First-principles data

HSE06 hybrid DFT run on monoclinic W2HfTiSi2Ge6 (No. 5) finished: computed E_gap = 0.0 eV
HISS run on monoclinic La3RuSn(0 1 0) surface (No. 11), slab thickness = 7.2 Å (remark: doubtful: it includes the strain energy of another functional's geometry) finished: E_surf = 0.9 J m⁻²